Computed values

formula; space group; system; method; remark; net spin moment [μB/atom]
Nb5MoCo4; No. 123; constrained to the Nb5MoRu4 lattice; PBEsol; doubtful: the cell isn't fully relaxed; 0.3
BaYMn4P4; No. 123; at a pressure of 3 GPa; PBEsol; -; 0.5
InCdCrBr6; No. 149; -; LDA; -; 0.3
MnFe2Al3; No. 65; at a pressure of 2 GPa; WC; -; 0.5